According to PBEsol, Si: the Si(001) surface with 1 C, 1 O and 1 H added, structure 824f96 has an energy referenced to the starting point of -2.00 eV.